Within MACE-MPA-0 (machine-learned potential), Na2SrPbBr6 (sodium strontium lead bromide) (space group R3, rhombohedral) is found to have an average volume per atom of 35.0 Å³/atom. half-Heusler TiIrSb was studied in DFT-PBEsol, where its average volume per atom equals 19.0 Å³/atom.